A statistically disordered mixed crystal of TiPt0.75Ir2.25 (Pm-3m) was studied in r²SCAN, where its formation energy from the elements equals -0.83 eV atom⁻¹. Within r²SCAN, the (111) surface of Th6Mg23 (Fm-3m) (ending in 3 Th over 3 Mg) is found to have a workfunction of 3.61 eV. A fluorine dopant on an oxygen site in δ-strontium metasilicate (site 2i at 0.13 0.6 0.06) was studied in HSE, where its (-/+) thermodynamic transition level above the valence band edge equals 5.07 eV and its (-/+) thermodynamic transition level below the conduction band edge equals 1.12 eV. Within r²SCAN, a random alloy of FeSi0.5Rh0.5 (Pm-3m) (remark: The cell didn't keep the structure that is given, since its atoms moved up to 1.6 Å from their sites and it was strained by 10%, so its values are those of a distorted form) is found to have an average Fe–Si bond length of 2.68 angstrom and an average Fe–Rh bond length of 2.78 angstrom. the orthorhombic AgInTeSe (110) surface (I212121) (AgInTe2 termination above AgInSe2, from the bulk band edges) was studied in HSE, where its conduction band minimum below the vacuum level equals 4.74 eV. Within r2SCAN+rVV10, rhombohedral Li2Cd(CO3)2 (R-3) is found to have a convex hull distance ΔE_hull of 30 meV/atom, a cohesive energy per atom of 5.16 eV atom⁻¹ and a ρ of 3.70 g cm⁻³. A zirconium dopant on a scandium site in trigonal Sc4In2O9 (P-3c1) (site 4d at 1/3 2/3 0.02, in the growth that favours it most) was studied in r2SCAN with HSE06 band edges, where its defect formation energy ΔH_D,q (q = +1, E_F = E_V) equals -3.17 eV and its defect formation energy ΔH_D,q (q = -1, E_F = E_V) equals 6.77 eV. Within r2SCAN+rVV10 with HSE06 band edges, Si on B's site in CaB5O8(OH)·H2O (P21/c) (site 4e at 0.32 0.05 0.65, in the growth that favours it most) is found to have an energy of defect formation with the Fermi level at the gap centre of 1.87 eV. Within r²SCAN, a dilute Ta dopant in cubic La5Ru3Al2 (I213) (remark: it replaces Al) is found to have a dissolution energy at saturation of 1.80 eV and a volume change of the host lattice of 7.7 Å³ per solute atom. Within r²SCAN, HfGeO4 (I41/a) is found to have a formation energy from the elements of -2.83 eV atom⁻¹. cubic K2AgSb3O9 (Pn-3) was studied in r²SCAN, where its formation energy from the elements equals -1.58 eV atom⁻¹. the hexagonal NaSm3SiS7 (10-10) surface (P63) (a half-occupied layer of Na termination above S) was studied in r²SCAN, where its Δz of surface Na (positive away from the slab center) equals 0.23 angstrom. A dilute Ni dopant in TiN (titanium(III) nitride) was studied in r²SCAN (remark: it replaces Ti), where its dissolution energy at saturation equals 1.40 eV, its volume change of the host lattice equals -0.6 Å³ per solute atom and its magnetic moment m of the solute equals 1.4 μ_B. Within r²SCAN, the orthorhombic Ta4Mn3Fe (010) surface (Pmmm) (Ta2MnFe termination above Ta2Mn2) is found to have a workfunction of 4.69 eV. Within r²SCAN, the orthorhombic La2CuGe6 (113) surface (Amm2) (CuGe3 termination above 2 La) is found to have a workfunction of 3.84 eV. A native yttrium interstitial in orthorhombic YAlO3 (yttrium monoaluminate) (Pnma) was studied in HSE, where its (-/0) thermodynamic transition level above the valence band edge equals 6.54 eV, its (-/0) thermodynamic transition level below the conduction band edge equals 0.89 eV, its (2-/-) thermodynamic transition level above the valence band edge equals 6.85 eV, its (2-/-) thermodynamic transition level below the conduction band edge equals 0.58 eV, its (3-/2-) thermodynamic transition level above the valence band edge equals 7.21 eV and its (3-/2-) thermodynamic transition level below the conduction band edge equals 0.22 eV. Within r2SCAN with HSE06 band edges, C on N's site in Ca2GeSiN4 (I-4) is found to have a N_unpaired (q = +3) of 0.00, a N_unpaired (q = +2) of 1, a N_unpaired (q = +1) of 0.00, a N_unpaired (q = 0) of 1 and a N_unpaired (q = -1) of 0.00. the monoclinic Zr4N5 (201) surface (C2/m) (N termination above ZrN) was studied in r²SCAN, where its Δz of surface N (positive away from the slab center) equals -0.02 angstrom. A sulfur vacancy in wurtz-stannite Li2CdSnS4 (site 2a at 0 0.68 0.63, in the growth that favours it most) was studied in r2SCAN with HSE06 band edges (remark: further charges may be stable), where its energy of defect formation with the Fermi level at the gap centre equals 1.08 eV. Within r²SCAN, a neutral tellurium vacancy in orthorhombic BaZnTe2O7 (Ama2) (site 4b at 0.25 0.43 0.25, Te-rich) is found to have a formation energy of 5.27 eV. Within r2SCAN with HSE06 band edges, interstitial H in Al17O21N3 (P1) (in the growth that favours it most) (remark: further charges may be stable) is found to have an energy of defect formation with the Fermi level at the gap centre of 1.21 eV. The (11-20) surface of La3FeAlS7 (P63) (ending in La over La, from the bulk band edges) was studied in HSE, where its conduction band minimum below the vacuum level equals 1.74 eV. Within r2SCAN+rVV10 with HSE06 band edges, a nitrogen dopant on a selenium site in hexagonal GaSe (gallium monoselenide) (P-6m2) (site 2i at 2/3 1/3 0.15) is found to have an E_ZPL (electron capture, initial charge 0) of 1.66 eV, a lattice reorganization energy λ (e⁻ capture, initial q = 0) of 0.17 eV, an avg. phonon energy (e⁻ capture at q = 0) of 29 meV, a Huang–Rhys factor (lower bound) for electron capture in the 0 charge state of 5.9, a classical barrier for nonradiative electron capture in the 0 charge state of 3.24 eV and a photoluminescence peak energy for radiative recombination of a conduction-band electron with the defect in charge state 0 of 1.49 eV. the orthorhombic SnGe3Te4 (110) surface (Pmn21) (Te termination above Ge, from the bulk band edges) was studied in HSE, where its ionisation energy equals 4.51 eV.